First-principles data

compound  space group  system  method  remark  binding energy (positive if they attract) (H_i(-1) + N_i(-3) → H_i–N_i(-4)) [eV]
monoclinic HfO₂  #14  pair made of a nitrogen interstitial defect and a hydrogen interstitial defect  PBE0  the host may rearrange around H_i–N_i(-4); H_i–N_i(-4) may not be converged; H_i–N_i can rearrange into a lower defect; N_i(-3) can rearrange into a lower defect; the host may rearrange around N_i(-3); N_i can rearrange into a lower defect  -0.30